With r2SCAN+rVV10, we obtain for wurtzite Al0.83Sc0.17N doped with 8.33% Ga on the cation sites (relaxed lattice parameters and positions (zero stress), one Al36Sc8Ga4N48 SQS, no configurational averaging) a basal-plane static dielectric constant at fixed strain of 8.77 and a static dielectric constant along c at fixed strain of 10.96.
Calculations on wz-AlN:Ca,Zr with 16.7% Ca and 16.7% Zr as percentages of all cation sites ((0001) film, +1% epitaxial strain, one Al32Ca8Zr8N48 SQS supercell) with LDA (remark: not checked against measurements) yield a basal-plane static dielectric constant at fixed strain of 10.77 and a static dielectric constant along c at fixed strain of 14.22.